Simulation summary

| compound | system | functional | remark | result |
|---|---|---|---|---|
| a-InGaZnO (In:Ga:Zn = 1:3:2) | Ga atom (bonded to 5 O; 3.42 Å from the defect) at an O vacancy holding one H (charge -1; as H on metal; the missing O was bonded to 1 In, 1 Ga and 2 Zn; nearest metals Zn at 1.4 Å, Ga at 1.6 Å, Zn at 2.3 Å, In at 2.4 Å and Ga at 3.4 Å) | r²SCAN | such values missed their lab check; a learned potential made the glass; it may ionize in a larger cell; metals trap two of the electrons, and in HSE06 such forms are almost never as stable as charge +1 | quadrupole coupling C_Q of ⁷¹Ga 9.4 MHz; field-gradient asymmetry η 0.79 |
| a-InGaZnO (In:Ga:Zn = 1:4:1) | Ga atom (bonded to 5 O at 1.85 to 2.08 Å), quenched structure 1, no defects | r²SCAN with semicore states | such values missed their lab check; a learned potential made the glass | quadrupole coupling C_Q of ⁷¹Ga -13.1 MHz |
| amorphous InGaZnO₄ quenched at 270 K/ps | Ga atom (bonded to 5 O; 3.81 Å from the defect) at interstitial H (charge -1; as H on metal; nearest metals Ga at 1.6 Å, Ga at 2.2 Å, In at 2.2 Å, Ga at 2.8 Å and Zn at 3.0 Å) | LAK on r²SCAN geometries | such values missed their lab check; a learned potential made the glass; usually not the lowest form at this charge | quadrupole coupling C_Q of ⁷¹Ga -18.2 MHz |
| non-crystalline Ga₂O₃ | Ga atom (bonded to 4 O at 1.82 to 1.90 Å) (the higher in coupling of 2 such), quenched structure 1, no defects | r²SCAN with semicore states | such values missed their lab check; a learned potential made the glass | quadrupole coupling C_Q of ⁷¹Ga 18.6 MHz |
| a-InGaZnO (In:Ga:Zn = 1:2:1) | Ga atom (bonded to 4 O; 3.47 Å from the defect) at interstitial H (charge -1; as H on metal; nearest metals Ga at 1.7 Å, In at 2.1 Å, In at 2.4 Å, Zn at 2.8 Å and In at 3.0 Å) | r²SCAN | such values missed their lab check; a learned potential made the glass; usually not the lowest form at this charge; includes a lasting rearrangement of the glass | quadrupole coupling C_Q of ⁷¹Ga 18.6 MHz; field-gradient asymmetry η 0.80 |
| a-InGaZnO (In:Ga:Zn = 1:1:2) | Ga atom (with a share of the trapped electrons; neighbours O at 1.86, 1.92 and 1.96 Å; nearest metal Zn at 2.57 Å; 1.54 Å from the defect) at an O vacancy (charge 0; the missing O was bonded to 1 Ga and 2 Zn; nearest metals Ga at 1.5 Å, Zn at 1.6 Å, Zn at 2.0 Å, Zn at 3.5 Å and Zn at 3.6 Å) | r²SCAN | such values missed their lab check; a learned potential made the glass | quadrupole coupling C_Q of ⁷¹Ga -20.7 MHz; field-gradient asymmetry η 0.49 |
| amorphous In-Ga-Zn oxide (In:Ga:Zn = 1:3:6) | Ga atom (neighbours O at 1.85, 1.92 and 1.92 Å; H at 1.56 Å; nearest metal Zn at 2.82 Å; 1.56 Å from the defect) at an O vacancy holding one H (charge -1; as H on metal; the missing O was bonded to 1 Ga and 3 Zn; nearest metals Ga at 1.7 Å, Zn at 2.0 Å, Zn at 2.7 Å, Zn at 3.1 Å and Zn at 3.2 Å) | r²SCAN | such values missed their lab check; a learned potential made the glass; it may ionize in a larger cell; metals trap two of the electrons, and in HSE06 such forms are almost never as stable as charge +1 | quadrupole coupling C_Q of ⁷¹Ga -19.6 MHz; field-gradient asymmetry η 0.19 |
| amorphous In-Ga oxide (In:Ga = 1:1) | Ga atom (bonded to 5 O; to 4 O without the defect; 2.54 Å from the defect) at interstitial H (charge -1; as a hydroxyl; nearest metals Ga at 2.5 Å, In at 2.6 Å, Ga at 2.8 Å, In at 3.2 Å and In at 3.3 Å) | HSE06 on r²SCAN geometries | such values missed their lab check; a learned potential made the glass; metals trap two of the electrons, and in HSE06 such forms are almost never as stable as charge +1 | quadrupole coupling C_Q of ⁷¹Ga -22.9 MHz |
| a-InGaZnO (In:Ga:Zn = 3:1:1) | Ga atom (bonded to 4 O; 3.08 Å from the defect) at an O vacancy (charge +2; the missing O was bonded to 2 In and 1 Zn; nearest metals In at 2.6 Å, In at 2.6 Å, Zn at 2.9 Å, Ga at 3.1 Å and In at 3.5 Å) | LAK on r²SCAN geometries | such values missed their lab check; a learned potential made the glass; includes a lasting rearrangement of the glass | quadrupole coupling C_Q of ⁷¹Ga -15.9 MHz |
| a-InGaZnO (In:Ga:Zn = 3:1:2) | Ga atom (bonded to 4 O; 3.53 Å from the defect) at an O vacancy holding one H (charge +1; as H on metal; the missing O was bonded to 2 In, 1 Ga and 1 Zn; nearest metals Zn at 1.8 Å, In at 2.0 Å, In at 2.1 Å, Ga at 2.8 Å and Ga at 3.5 Å) | r²SCAN | such values missed their lab check; a learned potential made the glass | quadrupole coupling C_Q of ⁷¹Ga 18.7 MHz; field-gradient asymmetry η 0.65 |
| amorphous Ga-Zn mixed oxide with a molar Ga-to-Zn ratio of 2:1 | Ga atom (bonded to 5 O; to 4 O without the defect; 2.48 Å from the defect) at interstitial H (charge +1; as a hydroxyl; nearest metals Ga at 2.4 Å, Ga at 2.5 Å, Zn at 2.8 Å, Zn at 2.9 Å and Zn at 3.3 Å) | LAK on r²SCAN geometries | such values missed their lab check; a learned potential made the glass; includes a lasting rearrangement of the glass | quadrupole coupling C_Q of ⁷¹Ga -23.8 MHz |
| amorphous Ga-Zn mixed oxide with a molar Ga-to-Zn ratio of 1:2 | Ga atom (bonded to 4 O; 3.62 Å from the defect) at an O vacancy holding one H (charge +1; as H on metal; the missing O was bonded to 2 Ga and 2 Zn; nearest metals Ga at 1.7 Å, Zn at 2.5 Å, Zn at 2.7 Å, Zn at 3.4 Å and Ga at 3.6 Å) | HSE06 on r²SCAN geometries | such values missed their lab check; a learned potential made the glass; includes a lasting rearrangement of the glass | quadrupole coupling C_Q of ⁷¹Ga -9.2 MHz |
| amorphous In-Ga mixed oxide with a molar In-to-Ga ratio of 1:5 | Ga atom (bonded to 4 O; 3.18 Å from the defect) at interstitial H (charge -1; as H on metal; nearest metals Ga at 1.5 Å, Ga at 2.5 Å, In at 2.5 Å, Ga at 3.0 Å and Ga at 3.2 Å) | r²SCAN | such values missed their lab check; a learned potential made the glass; usually not the lowest form at this charge; includes a lasting rearrangement of the glass; the sign means little, as η is near 1 | quadrupole coupling C_Q of ⁷¹Ga 13.1 MHz; field-gradient asymmetry η 0.97 |
| a-InGaZnO (In:Ga:Zn = 2:2:1) | Ga atom (bonded to 5 O; 3.84 Å from the defect) at interstitial H (charge -1; as H on metal; nearest metals Ga at 1.8 Å, Zn at 1.9 Å, In at 2.0 Å, Ga at 3.3 Å and Zn at 3.7 Å) | HSE06 on r²SCAN geometries | such values missed their lab check; a learned potential made the glass; usually not the lowest form at this charge | quadrupole coupling C_Q of ⁷¹Ga -17.2 MHz |
| amorphous In-Ga-Zn oxide (In:Ga:Zn = 5:1:3) | Ga atom (bonded to 4 O at 1.83 to 1.86 Å), defect-free, quenched sample 2 | HSE06 on r²SCAN geometries | such values missed their lab check; a learned potential made the glass | quadrupole coupling C_Q of ⁷¹Ga 10.9 MHz |
| amorphous Ga-Zn mixed oxide with a molar Ga-to-Zn ratio of 5:1 | Ga atom (neighbours O at 1.76, 1.84 and 1.86 Å; H at 1.62 Å; nearest metal Ga at 2.95 Å; 1.62 Å from the defect) at an O vacancy holding one H (charge +1; as H on metal; the missing O was bonded to 3 Ga; nearest metals Ga at 1.7 Å, Ga at 1.8 Å, Ga at 2.2 Å, Ga at 3.5 Å and Ga at 3.5 Å) | LAK on r²SCAN geometries | such values missed their lab check; a learned potential made the glass | quadrupole coupling C_Q of ⁷¹Ga -25.9 MHz; field-gradient asymmetry η 0.39 |